Computed values

[r²SCAN] Ag2HgGeTe4 (I-4, No. 82): energy of formation = -0.1 eV per atom